Relaxed structures from a DFT study of S on P's site at the P core of the Lomer edge dislocation in InP (F-43m)

They can include metastable forms and reference structures, such as a clean host or a free molecule. Learned potentials proposed many of the starting structures, and made any amorphous part.

The defect in the dipole's cell (In280P279S, charge +1), relaxed in r2SCAN:
560
Lattice="20.6708 -20.9767 -2.0937 20.6722 20.9767 2.0832 0 0 16.707" pbc="T T T"
In 20.695 -18.763 -0.005
P 22.852 -17.26 -0.006
P 18.715 -17.206 -0.005
In 21.266 -12.773 -0.006
In 25.397 -12.804 -0.007
In 17.212 -12.642 -0.004
In 13.131 -12.419 -0.002
P 23.349 -11.262 -0.006
P 27.555 -11.348 -0.007
P 19.286 -11.201 -0.005
P 11.022 -11.08 -0.003
P 15.238 -11.092 -0.004
In 8.95 -6.911 -0.002
In 13.094 -6.91 -0.003
In 17.19 -6.829 -0.004
In 21.201 -6.739 -0.006
In 25.356 -6.736 -0.007
In 29.582 -6.653 -0.008
In 33.806 -6.653 -0.009
P 11.021 -5.533 -0.003
P 6.931 -5.432 -0.002
P 15.113 -5.432 -0.003
P 19.127 -5.226 -0.005
P 23.238 -5.223 -0.006
P 27.416 -5.173 -0.007
P 35.971 -5.173 -0.009
P 31.694 -5.058 -0.008
In 9.653 -1.224 -0.003
In 12.392 -1.224 -0.003
In 1.57 -0.766 0
In 5.725 -0.846 -0.001
In 16.319 -0.846 -0.004
In 20.474 -0.766 -0.005
In 24.68 -0.734 -0.005
In 28.949 -0.652 -0.005
In 34.439 -0.652 -0.007
In 38.708 -0.734 -0.008
P 20.23 -20.207 2.084
In 23.126 -15.786 2.082
In 19.009 -15.743 2.085
P 25.28 -14.313 2.081
P 21.113 -14.25 2.082
P 17.123 -14.079 2.084
In 19.299 -9.752 2.084
In 23.365 -9.759 2.082
In 27.549 -9.798 2.081
In 11.022 -9.676 2.091
In 15.22 -9.686 2.086
P 8.919 -8.319 2.087
P 13.124 -8.319 2.086
P 17.275 -8.252 2.085
P 25.453 -8.255 2.081
P 21.316 -8.218 2.083
P 29.622 -8.205 2.081
In 11.022 -4.125 2.086
In 7.064 -4.014 2.087
In 14.98 -4.014 2.086
In 18.896 -3.763 2.084
In 23.013 -3.738 2.082
In 27.256 -3.664 2.081
In 36.131 -3.664 2.079
In 31.694 -3.512 2.08
P 9.072 -2.575 2.086
P 12.972 -2.576 2.086
P 5.254 -2.278 2.087
P 16.789 -2.278 2.084
P 20.881 -2.219 2.083
P 25.046 -2.204 2.082
P 38.341 -2.204 2.079
P 29.363 -2.112 2.081
P 34.025 -2.112 2.079
In 8.503 2.007 2.087
In 13.541 2.007 2.085
In 4.208 2.181 2.088
In 17.837 2.181 2.083
In 22.021 2.213 2.083
In 26.115 2.259 2.082
In 37.274 2.26 2.079
In 29.883 2.701 2.082
In 33.504 2.701 2.082
P 11.022 3.207 2.086
P 6.456 3.61 2.087
P 15.589 3.61 2.084
P 19.863 3.716 2.083
P 24.001 3.77 2.082
P 27.839 4.09 2.081
P 35.549 4.089 2.08
S 31.694 4.47 2.08
In 8.945 8.008 2.086
In 13.1 8.008 2.085
In 17.319 8.172 2.084
In 21.451 8.203 2.083
In 25.504 8.334 2.081
In 29.584 8.558 2.081
P 11.023 9.607 2.085
P 15.161 9.629 2.084
P 19.367 9.714 2.084
P 23.43 9.776 2.082
P 27.478 9.885 2.081
In 25.526 14.148 2.081
In 17.36 14.241 2.084
In 21.514 14.238 2.083
P 19.478 15.754 2.084
P 23.588 15.75 2.083
P 33.812 7.131 4.15
In 20.71 -18.763 4.173
P 22.863 -17.259 4.171
P 18.734 -17.209 4.173
In 21.266 -12.773 4.172
In 25.397 -12.804 4.17
In 17.213 -12.644 4.175
In 13.131 -12.447 4.173
P 23.349 -11.262 4.17
P 27.555 -11.348 4.169
P 19.286 -11.201 4.172
P 11.022 -11.099 4.169
P 15.231 -11.103 4.168
In 8.95 -6.912 4.177
In 13.094 -6.912 4.176
In 17.189 -6.83 4.174
In 21.201 -6.739 4.171
In 25.356 -6.736 4.17
In 29.582 -6.653 4.169
In 33.806 -6.653 4.168
P 11.022 -5.535 4.174
P 6.931 -5.432 4.175
P 15.113 -5.433 4.174
P 19.127 -5.227 4.172
P 23.238 -5.223 4.17
P 27.416 -5.173 4.169
P 35.971 -5.173 4.168
P 31.694 -5.058 4.169
In 9.653 -1.224 4.174
In 12.392 -1.225 4.175
In 1.57 -0.766 4.176
In 5.725 -0.846 4.176
In 16.319 -0.846 4.173
In 20.474 -0.766 4.171
In 24.68 -0.734 4.169
In 28.947 -0.653 4.167
In 34.44 -0.653 4.165
In 38.708 -0.734 4.165
P 7.935 0.617 4.175
P 14.109 0.617 4.173
P 3.753 0.737 4.177
P 18.291 0.737 4.172
P 22.485 0.77 4.172
P 26.699 0.835 4.17
P 36.689 0.836 4.167
P 30.579 1.384 4.172
P 32.81 1.385 4.172
In 11.022 4.803 4.174
In 6.654 5.102 4.175
In 15.39 5.102 4.172
In 19.59 5.191 4.171
In 23.707 5.233 4.173
In 27.679 5.504 4.186
In 35.708 5.504 4.184
In 31.693 5.885 4.236
P 8.92 6.443 4.174
P 13.124 6.443 4.173
P 17.435 6.664 4.172
P 21.603 6.726 4.171
P 25.593 6.898 4.169
P 29.575 7.132 4.15
In 11.023 11.168 4.174
In 15.168 11.178 4.173
In 19.351 11.217 4.172
In 23.417 11.225 4.17
In 27.495 11.291 4.172
P 17.263 12.722 4.173
P 25.441 12.725 4.17
P 13.094 12.771 4.173
P 21.399 12.759 4.171
In 19.704 17.239 4.172
In 23.82 17.213 4.171
P 21.835 18.758 4.171
P 20.233 -20.208 6.26
In 23.129 -15.785 6.26
In 19.011 -15.742 6.262
P 25.283 -14.311 6.259
P 21.115 -14.249 6.26
P 17.124 -14.079 6.262
In 19.299 -9.753 6.26
In 23.365 -9.759 6.259
In 27.549 -9.798 6.258
In 11.022 -9.691 6.262
In 15.217 -9.695 6.26
P 8.922 -8.326 6.261
P 13.121 -8.326 6.26
P 17.271 -8.257 6.26
P 25.453 -8.254 6.258
P 21.316 -8.218 6.259
P 29.622 -8.205 6.257
In 11.022 -4.126 6.263
In 7.064 -4.015 6.264
In 14.98 -4.015 6.263
In 18.896 -3.764 6.261
In 23.013 -3.737 6.258
In 27.258 -3.661 6.256
In 36.13 -3.661 6.255
In 31.694 -3.509 6.255
P 9.072 -2.576 6.263
P 12.972 -2.577 6.263
P 5.255 -2.279 6.264
P 16.789 -2.279 6.261
P 20.88 -2.219 6.26
P 25.046 -2.202 6.257
P 38.341 -2.202 6.254
P 29.363 -2.108 6.255
P 34.024 -2.108 6.254
In 8.506 2.007 6.263
In 13.538 2.007 6.261
In 4.215 2.181 6.265
In 17.829 2.181 6.26
In 22.005 2.213 6.261
In 26.09 2.248 6.264
In 37.298 2.249 6.261
In 29.902 2.756 6.272
In 33.486 2.757 6.272
P 11.022 3.208 6.262
P 6.46 3.611 6.263
P 15.584 3.611 6.261
P 19.853 3.717 6.26
P 23.981 3.767 6.26
P 27.801 4.07 6.266
P 35.587 4.071 6.265
P 31.693 4.455 6.258
In 8.945 8.008 6.263
In 13.1 8.008 6.262
In 17.318 8.172 6.26
In 21.451 8.203 6.26
In 25.503 8.333 6.261
In 29.585 8.53 6.257
P 11.023 9.607 6.262
P 15.161 9.629 6.261
P 19.367 9.714 6.26
P 23.43 9.776 6.258
P 27.485 9.874 6.253
In 25.527 14.147 6.26
In 17.36 14.241 6.261
In 21.515 14.238 6.26
P 23.589 15.75 6.26
P 19.478 15.754 6.26
In 20.711 -18.763 8.348
P 22.864 -17.259 8.348
P 18.734 -17.209 8.348
In 21.267 -12.772 8.348
In 25.399 -12.803 8.347
In 17.214 -12.641 8.349
P 23.35 -11.261 8.347
P 27.556 -11.347 8.346
P 19.288 -11.2 8.349
P 15.232 -11.101 8.35
In 13.093 -6.918 8.35
In 17.187 -6.835 8.349
In 21.201 -6.739 8.348
In 25.356 -6.734 8.346
In 29.582 -6.651 8.345
In 33.805 -6.651 8.344
P 15.111 -5.436 8.35
P 19.124 -5.23 8.348
P 23.237 -5.223 8.347
P 27.416 -5.171 8.345
P 35.971 -5.171 8.343
P 31.693 -5.055 8.344
In 16.317 -0.846 8.349
In 20.471 -0.767 8.348
In 24.678 -0.736 8.348
In 38.709 -0.736 8.345
In 28.956 -0.65 8.347
In 34.431 -0.649 8.346
P 14.108 0.617 8.35
P 18.289 0.737 8.349
P 22.481 0.769 8.348
P 26.695 0.829 8.349
P 36.692 0.83 8.345
P 30.577 1.373 8.347
P 32.811 1.374 8.347
In 15.389 5.102 8.35
In 19.587 5.192 8.349
In 23.705 5.234 8.349
In 31.694 5.832 8.349
P 17.433 6.665 8.349
P 21.601 6.727 8.348
P 25.592 6.897 8.348
P 29.587 7.133 8.343
P 33.8 7.133 8.342
In 15.167 11.179 8.349
In 19.351 11.217 8.349
In 23.417 11.224 8.347
In 27.499 11.281 8.345
P 17.263 12.722 8.349
P 25.445 12.72 8.345
P 21.4 12.759 8.348
In 19.703 17.24 8.348
In 23.82 17.213 8.348
P 21.835 18.757 8.348
In 13.131 -12.446 8.351
P 11.022 -11.098 8.351
In 8.951 -6.918 8.351
P 11.021 -5.538 8.351
P 6.933 -5.436 8.351
In 9.653 -1.225 8.35
In 12.391 -1.225 8.351
In 1.573 -0.767 8.353
In 5.726 -0.846 8.352
P 7.936 0.617 8.352
P 3.755 0.737 8.353
In 11.022 4.803 8.351
In 6.656 5.103 8.352
In 27.688 5.512 8.354
In 35.7 5.512 8.352
P 8.921 6.444 8.351
P 13.123 6.444 8.35
In 11.023 11.168 8.351
P 13.094 12.772 8.35
P 20.234 -20.208 10.436
In 23.129 -15.785 10.436
In 19.011 -15.742 10.435
P 25.283 -14.311 10.435
P 21.115 -14.249 10.436
P 17.124 -14.079 10.437
In 19.299 -9.752 10.438
In 23.365 -9.758 10.436
In 27.549 -9.797 10.435
In 11.022 -9.691 10.44
In 15.217 -9.695 10.439
P 8.922 -8.326 10.441
P 13.121 -8.326 10.44
P 17.271 -8.257 10.439
P 25.453 -8.253 10.435
P 21.316 -8.217 10.437
P 29.622 -8.203 10.434
In 11.022 -4.126 10.438
In 7.064 -4.015 10.438
In 14.98 -4.016 10.437
In 18.895 -3.765 10.436
In 23.012 -3.739 10.436
In 27.257 -3.662 10.434
In 36.13 -3.662 10.433
In 31.694 -3.509 10.434
P 9.072 -2.577 10.438
P 12.972 -2.577 10.439
P 5.255 -2.279 10.44
P 16.788 -2.279 10.437
P 20.879 -2.22 10.436
P 25.044 -2.205 10.435
P 38.343 -2.205 10.432
P 29.362 -2.113 10.434
P 34.026 -2.113 10.433
In 8.506 2.007 10.44
In 13.538 2.007 10.438
In 4.216 2.181 10.441
In 17.828 2.181 10.437
In 22.005 2.213 10.436
In 26.094 2.251 10.436
In 37.294 2.252 10.432
In 29.913 2.759 10.434
In 33.475 2.76 10.434
P 11.022 3.208 10.439
P 6.461 3.611 10.44
P 15.583 3.611 10.438
P 19.852 3.717 10.437
P 23.981 3.767 10.436
P 27.806 4.069 10.435
P 35.582 4.07 10.434
P 31.694 4.469 10.434
In 8.945 8.009 10.44
In 13.1 8.009 10.439
In 17.317 8.173 10.438
In 21.449 8.204 10.436
In 25.502 8.335 10.435
In 29.584 8.531 10.434
P 11.022 9.608 10.439
P 15.16 9.63 10.438
P 19.366 9.716 10.438
P 23.428 9.777 10.436
P 27.483 9.876 10.435
In 25.529 14.142 10.435
In 17.36 14.242 10.437
In 21.515 14.237 10.436
P 23.591 15.747 10.436
P 19.478 15.754 10.436
In 20.71 -18.763 12.524
P 22.863 -17.259 12.524
P 18.734 -17.209 12.524
In 21.266 -12.773 12.524
In 25.398 -12.804 12.524
In 17.213 -12.644 12.524
In 13.131 -12.447 12.528
P 23.349 -11.261 12.524
P 27.555 -11.347 12.523
P 19.286 -11.201 12.526
P 11.022 -11.099 12.532
P 15.231 -11.103 12.532
In 8.95 -6.912 12.526
In 13.094 -6.912 12.524
In 17.189 -6.83 12.525
In 21.201 -6.738 12.525
In 25.357 -6.734 12.524
In 29.582 -6.651 12.523
In 33.805 -6.651 12.522
P 11.021 -5.534 12.527
P 6.931 -5.432 12.527
P 15.113 -5.433 12.526
P 19.127 -5.227 12.525
P 23.238 -5.222 12.525
P 27.416 -5.171 12.524
P 35.971 -5.171 12.523
P 31.694 -5.055 12.523
In 9.653 -1.225 12.526
In 12.391 -1.225 12.527
In 1.573 -0.767 12.529
In 5.726 -0.847 12.528
In 16.317 -0.847 12.525
In 20.471 -0.767 12.525
In 24.678 -0.736 12.523
In 38.709 -0.736 12.52
In 28.956 -0.649 12.522
In 34.431 -0.649 12.52
P 7.936 0.617 12.528
P 14.108 0.617 12.526
P 3.755 0.737 12.529
P 18.289 0.737 12.525
P 22.481 0.768 12.524
P 26.695 0.829 12.522
P 36.692 0.83 12.519
P 30.577 1.373 12.522
P 32.811 1.374 12.522
In 11.022 4.803 12.527
In 6.656 5.103 12.529
In 15.389 5.102 12.526
In 19.587 5.192 12.525
In 23.705 5.234 12.523
In 27.688 5.512 12.516
In 35.7 5.512 12.515
In 31.694 5.831 12.519
P 8.921 6.444 12.528
P 13.123 6.444 12.527
P 17.433 6.665 12.526
P 21.601 6.727 12.524
P 25.591 6.897 12.522
P 29.587 7.133 12.525
P 33.8 7.133 12.525
In 11.023 11.169 12.527
In 15.167 11.18 12.527
In 19.351 11.218 12.526
In 23.417 11.225 12.524
In 27.499 11.281 12.524
P 17.263 12.724 12.526
P 25.445 12.72 12.524
P 13.094 12.774 12.527
P 21.4 12.759 12.525
In 19.704 17.238 12.525
In 23.821 17.212 12.523
P 21.837 18.757 12.524
P 20.23 -20.207 14.612
In 23.126 -15.786 14.613
In 19.009 -15.743 14.612
P 25.281 -14.312 14.612
P 21.113 -14.25 14.613
P 17.123 -14.079 14.615
In 19.299 -9.752 14.614
In 23.365 -9.759 14.612
In 27.549 -9.798 14.611
In 11.022 -9.676 14.61
In 15.22 -9.686 14.613
P 8.919 -8.319 14.616
P 13.124 -8.318 14.615
P 17.275 -8.252 14.614
P 25.453 -8.254 14.612
P 21.316 -8.218 14.613
P 29.622 -8.205 14.611
In 11.022 -4.125 14.615
In 7.064 -4.014 14.616
In 14.98 -4.014 14.615
In 18.896 -3.763 14.613
In 23.013 -3.737 14.613
In 27.258 -3.661 14.613
In 36.13 -3.661 14.611
In 31.694 -3.509 14.613
P 9.072 -2.576 14.615
P 12.972 -2.576 14.616
P 5.255 -2.278 14.617
P 16.789 -2.278 14.614
P 20.881 -2.219 14.614
P 25.046 -2.202 14.614
P 38.341 -2.202 14.61
P 29.364 -2.108 14.614
P 34.024 -2.108 14.612
In 8.506 2.007 14.617
In 13.538 2.007 14.615
In 4.215 2.18 14.618
In 17.829 2.18 14.613
In 22.005 2.213 14.611
In 26.09 2.248 14.607
In 37.298 2.249 14.604
In 29.901 2.756 14.597
In 33.485 2.758 14.597
P 11.022 3.208 14.616
P 6.46 3.611 14.617
P 15.584 3.611 14.614
P 19.852 3.717 14.613
P 23.981 3.767 14.611
P 27.801 4.07 14.603
P 35.586 4.07 14.602
P 31.692 4.456 14.611
In 8.945 8.009 14.616
In 13.1 8.009 14.615
In 17.318 8.172 14.614
In 21.45 8.203 14.613
In 25.503 8.333 14.61
In 29.584 8.53 14.612
P 11.023 9.607 14.616
P 15.161 9.629 14.615
P 19.367 9.715 14.614
P 23.43 9.776 14.613
P 27.484 9.874 14.616
In 25.527 14.147 14.61
In 17.36 14.242 14.615
In 21.514 14.238 14.614
P 23.589 15.75 14.613
P 19.478 15.754 14.615
In 31.694 5.885 16.633
P 7.935 0.617 16.705
P 14.109 0.617 16.703
P 3.752 0.737 16.706
P 18.291 0.737 16.701
P 22.485 0.77 16.7
P 26.699 0.835 16.7
P 36.689 0.836 16.697
P 30.578 1.385 16.697
P 32.809 1.385 16.697
In 11.022 4.803 16.704
In 6.654 5.102 16.706
In 15.39 5.102 16.703
In 19.59 5.191 16.702
In 23.707 5.233 16.699
In 27.68 5.504 16.683
In 35.709 5.503 16.683
P 8.92 6.443 16.705
P 13.124 6.443 16.704
P 17.435 6.664 16.703
P 21.603 6.727 16.702
P 25.593 6.897 16.701
P 29.575 7.132 16.718
P 33.813 7.132 16.718
In 11.023 11.168 16.704
In 15.168 11.179 16.703
In 19.351 11.217 16.702
In 23.417 11.225 16.7
In 27.495 11.291 16.698
P 17.263 12.722 16.703
P 25.441 12.725 16.7
P 13.094 12.772 16.704
P 21.399 12.759 16.702
In 19.703 17.24 16.703
In 23.82 17.214 16.701
P 21.835 18.758 16.702
